Computed values

| Formula | Symmetry | System | Method | Remark | Result |
|---|---|---|---|---|---|
| TaPt(001) | Pmma | 19.9 Å thin film | r2SCAN+SOC | - | average DOS within approximately ±0.2 eV of the Fermi level 0.782 states/eV per atom |
| ZrTa8Nb2(001) | C2/m | 14.3 Å thin film | DFT-HSE06 | - | average DOS within approximately ±0.2 eV of the Fermi level 0.926 states/eV per atom |
| TiWMoAl(110) | F-43m | 8.8 Å thin film | DFT-HSE06 | - | average DOS within approximately ±0.2 eV of the Fermi level 0.396 states/eV per atom |
| Ti4NbRu5(110) | P4/mmm | 4.3 Å thin film | r2SCAN+SOC | - | average DOS within approximately ±0.2 eV of the Fermi level 0.654 states/eV per atom |
| In2Se | - | (001) film, about 9 Å thick, with Ag for the outermost In | HSE12s | - | average DOS within approximately ±0.2 eV of the Fermi level 0.237 states/eV per atom |
| RhNi4(001) | I4/mmm | 8.7 Å thin film | DFT-r2SCAN | - | average DOS within approximately ±0.2 eV of the Fermi level 1.286 states/eV per atom; spin polarization near the Fermi level -69.34 %; maximum local spin moment 0.874 μB |
| Cu3SbTe4 | I-42m | - | DFT (LDA) | - | average DOS within approximately ±0.2 eV of the Fermi level 0.384 states/eV per atom |
| Ga3NAsSb(010) | Imm2 | 9.8 Å thin film | r2SCAN+SOC | - | average DOS within approximately ±0.2 eV of the Fermi level 0.164 states/eV per atom |
| V5Mo4Rh(110) | P4/mmm | 4.3 Å thin film | HSE12 | - | average DOS within approximately ±0.2 eV of the Fermi level 0.664 states/eV per atom |
| VNiGa | I4mm | (110) surface, 3.8 Å film | DFT (LDA) | - | average DOS within approximately ±0.2 eV of the Fermi level 1.228 states/eV per atom |
| SrCa2Mg2Ga2 | R-3m | - | DFT-r2SCAN | - | average DOS within approximately ±0.2 eV of the Fermi level 0.353 states/eV per atom |
| Al8Si(101) | I4/mmm | 7.2 Å thin film | HSE12 | doubtful | average DOS within approximately ±0.2 eV of the Fermi level 0.379 states/eV per atom |
| Sc3CuZn3Si2 | P-62m | - | r2SCAN+D3(BJ) | - | average DOS within approximately ±0.2 eV of the Fermi level 0.250 states/eV per atom |
| ordered TaW0.8Mo0.2(101) | P4/mmm | 12.6 Å thin film | r2SCAN+SOC | - | average DOS within approximately ±0.2 eV of the Fermi level 0.682 states/eV per atom |
| ScNiC2(100) | P4/nmm | 10.0 Å thin film | DFT-HSE06 | - | average DOS within approximately ±0.2 eV of the Fermi level 0.324 states/eV per atom |
| PdCo2Ge2(100) | P4/mbm | 13.6 Å thin film | DFT (LDA) | - | average DOS within approximately ±0.2 eV of the Fermi level 0.750 states/eV per atom; spin polarization near the Fermi level -16.44 %; maximum local spin moment 1.218 μB |
| NiCu3(100) | I4/mmm | 8.9 Å thin film | DFT-r2SCAN | - | average DOS within approximately ±0.2 eV of the Fermi level 0.455 states/eV per atom |
| Fe5Co2Pt2Ni(110) | P4mm | 3.8 Å thin film | DFT-HSE06 | - | average DOS within approximately ±0.2 eV of the Fermi level 0.204 states/eV per atom; spin polarization near the Fermi level -7.57 %; maximum local spin moment 3.578 μB |
| Ti3Ga(100) | Pmmn | 9.2 Å thin film | DFT-HSE06 | - | average DOS within approximately ±0.2 eV of the Fermi level 0.591 states/eV per atom |
| NbRu2Fe(110) | P4/mmm | 8.8 Å thin film | LDA (VWN) | - | average DOS within approximately ±0.2 eV of the Fermi level 1.016 states/eV per atom; spin polarization near the Fermi level -2.23 %; maximum local spin moment 2.860 μB |
| VMo4(0001) | R-3m | 4.5 Å thin film | DFT-PBEsol | - | average DOS within approximately ±0.2 eV of the Fermi level 1.271 states/eV per atom |
| Ta4WCr(110) | P4/mmm | 6.7 Å thin film | DFT-PBEsol | - | average DOS within approximately ±0.2 eV of the Fermi level 1.249 states/eV per atom |
| TiW3N4 | Imm2 | (100) surface, 5.7 Å film | DFT-PBEsol | - | average DOS within approximately ±0.2 eV of the Fermi level 0.634 states/eV per atom |
| Ti3Pd2(110) | P4/mmm | 4.0 Å thin film | DFT-PBEsol | - | average DOS within approximately ±0.2 eV of the Fermi level 1.349 states/eV per atom; spin polarization near the Fermi level 15.40 %; maximum local spin moment 0.706 μB |